DFT results

compound; case; functional; remark; E_th (thermochemical, 0 K) [eV]
gas-phase dissociative ionization e⁻ + SiH3(OPh) → SiH2(OPh)⁺ + H + 2 e⁻; -; B2GP-PLYP-D3(BJ)//ωB97X-D3(BJ); not checked against measurements; 10.81
gas-phase dissociative ionization e⁻ + ReMe4 → ReMe3 + CH3⁺ + 2 e⁻; -; PBE0-D3(BJ)//ωB97X-D3(BJ); not checked against measurements; 12.73
gas-phase dissociative ionization e⁻ + NiH(acac) → Ni(acac) + H⁺ + 2 e⁻; acac: acetylacetonato; B2GP-PLYP-D3(BJ)//ωB97X-D3(BJ); not checked against measurements; 15.37
gas-phase dissociative electron attachment e⁻ + WF6(NHMe2) → WF5(NHMe2)⁻ + F; -; ωB97M-V//ωB97X-D3(BJ); not checked against measurements; 2.08
gas-phase electron-impact dissociative ionization e + CuCl(C₂H₄) → Cu(C₂H₄)⁺ + Cl + 2e; -; CCSD(T)//ωB97X-D3(BJ); not checked against measurements; 11.12
the gas-phase dissociative electron attachment e⁻ + IrO2Br → IrOBr + O⁻; -; CCSD(T)//ωB97X-D3(BJ); "not checked against measurements; some of this molecule's thresholds have a large triples correction; spin-contaminated"; 3.62
gas-phase electron-impact dissociative ionization e + MnBr(CO)₄ → Mn(CO)₄⁺ + Br + 2e; -; PBE0-D3(BJ)//ωB97X-D3(BJ); "not checked against measurements; a ground state's spin is unsure"; 10.30
dissociation of an isolated Hf(O)H₂ molecule into Hf(O)H and H⁻ upon capture of a free electron; -; CCSD(T)//ωB97X-D3(BJ); not checked against measurements; 2.30
gas-phase dissociative electron attachment e⁻ + SiI(OMe) → SiI + OCH3⁻; -; B2GP-PLYP-D3(BJ)//ωB97X-D3(BJ); not checked against measurements; 3.16
the gas-phase ion-pair formation e⁻ + CoOF → CoO⁺ + F⁻ + e⁻; -; ωB97M-V//ωB97X-D3(BJ); not checked against measurements; 10.28
the gas-phase dissociative electron attachment e⁻ + SiMe(OMe)2 → SiMe(OMe)⁻ + OCH3; -; B2GP-PLYP-D3(BJ)//ωB97X-D3(BJ); not checked against measurements; 3.31
dissociative electron attachment to gas-phase Nb(OH)₂ forming OH⁻ and Nb(OH); -; ωB97M-V//ωB97X-D3(BJ); not checked against measurements; 3.81
negative-ion formation pathway Sc(OH) + e⁻ → OH⁻ + Sc in the gas phase; -; PBE0-D3(BJ)//ωB97X-D3(BJ); not checked against measurements; 3.29
the gas-phase dissociative electron attachment e⁻ + MeOH → OCH3⁻ + H; parent molecule: methanol; B2GP-PLYP-D3(BJ)//ωB97X-D3(BJ); not checked against measurements; 2.83
dissociation of an isolated TaCl₂Br₂ molecule into TaClBr₂ and Cl⁻ upon capture of a free electron; -; B2GP-PLYP-D3(BJ)//ωB97X-D3(BJ); "not checked against measurements; a ground state's spin is unsure"; 1.04
the gas-phase dissociative ionization e⁻ + SbHCl2 → SbHCl + Cl⁺ + 2 e⁻; -; B2GP-PLYP-D3(BJ)//ωB97X-D3(BJ); not checked against measurements; 16.13
the gas-phase dissociative ionization e⁻ + Co(CO)2(NO)(NCMe) → Co(CO)2(NCMe) + NO⁺ + 2 e⁻; NCMe: acetonitrile; PBE0-D3(BJ)//ωB97X-D3(BJ); not checked against measurements; 11.41
gas-phase dissociative electron attachment e⁻ + Sn(tBu)(NMe2)2 → Sn(tBu)(NMe2)⁻ + NMe2; -; ωB97M-V//ωB97X-D3(BJ); not checked against measurements; 0.55
dissociative electron ionisation of an isolated MoHF molecule giving neutral MoH, F⁺ and 2 outgoing electrons; -; PBE0-D3(BJ)//ωB97X-D3(BJ); not checked against measurements; 22.32
the gas-phase dissociative electron attachment e⁻ + c-C6H12 → C6H11⁻ (SMILES [CH]1CCCCC1) + H; parent molecule: cyclohexane; CCSD(T)//ωB97X-D3(BJ); not checked against measurements; 4.14
the gas-phase dissociative electron attachment e⁻ + 1-C4H8 → CH2CHCH2CH2 + H⁻; parent molecule: 1-butene; B2GP-PLYP-D3(BJ)//ωB97X-D3(BJ); not checked against measurements; 3.69
Ru⁺ + N₂ + 2e⁻ product channel in the electron ionization of gas-phase Ru(N₂); -; CCSD(T)//ωB97X-D3(BJ); "not checked against measurements; a large triples correction; an atom's spin-orbit lowering may be too small"; 7.67
electron-impact ion-pair formation from gas-phase CoBr₂ giving CoBr⁺ and Br⁻; -; PBE0-D3(BJ)//ωB97X-D3(BJ); not checked against measurements; 8.84
dissociation of an isolated CF₃CH₂I molecule into CF₃CH₂ and I⁻ upon capture of a free electron; parent molecule: 1,1,1-trifluoro-2-iodoethane; r²SCAN-D4//ωB97X-D3(BJ); not checked against measurements; -0.86
dissociation of an isolated BCl₃(NH₃) molecule into BCl₂(NH₃) and Cl⁻ upon capture of a free electron; -; CCSD(T)//ωB97X-D3(BJ); not checked against measurements; 1.45
the gas-phase dissociative ionization e⁻ + Si(SiH3)F3 → Si(SiH3)F2⁺ + F + 2 e⁻; -; PBE0-D3(BJ)//ωB97X-D3(BJ); not checked against measurements; 14.14
gas-phase dissociative ionization e⁻ + GaMe2(OCH2CF3) → GaMe(OCH2CF3) + CH3⁺ + 2 e⁻; -; B2GP-PLYP-D3(BJ)//ωB97X-D3(BJ); not checked against measurements; 12.95
the gas-phase ion-pair formation e⁻ + SnCl(NH2) → Sn(NH2)⁺ + Cl⁻ + e⁻; -; PBE0-D3(BJ)//ωB97X-D3(BJ); not checked against measurements; 7.20
gas-phase ion-pair formation e⁻ + HiPr-amd → (CH3)2CHNC(CH3)NH⁻ + iPr⁺ + e⁻; parent molecule: N,N'-diisopropylacetamidine; B2GP-PLYP-D3(BJ)//ωB97X-D3(BJ); not checked against measurements; 8.70
dissociation of an isolated CoHCl molecule into CoCl and H⁻ upon capture of a free electron; -; CCSD(T)//ωB97X-D3(BJ); "not checked against measurements; spin-contaminated"; 2.14
the gas-phase ion-pair formation e⁻ + In(CH2SiMe3)Cl2 → In(CH2SiMe3)Cl⁺ + Cl⁻ + e⁻; -; B2GP-PLYP-D3(BJ)//ωB97X-D3(BJ); not checked against measurements; 6.96
the gas-phase dissociative electron attachment e⁻ + SiOI → SiO⁻ + I; -; ωB97M-V//ωB97X-D3(BJ); not checked against measurements; 0.35